Formula  Symmetry  Method  Remark  Heat of formation [eV atom⁻¹]  measured
WMoCuAl5  P4/mmm  MACE-MPA-0 (machine-learned potential)  -  -0.20  -
RuO2  P42/mnm  DFT-PBE  -  -1.05  formation enthalpy = -1.05 eV/atom (298 K)
ε-HfH2  I4/mmm  DFT (LDA)  doubtful: it includes the strain energy of another functional's geometry  -0.77  formation enthalpy = -132 kJ/mol
YLuCo6B4  P6/mmm  DFT (LDA)  -  -0.62  -